{"compound": "Hg2CdSTe2", "space_group": "Imm2", "method": "SevenNet-0 (machine-learned potential)", "average volume per atom [Å³ per atom]": 33.2}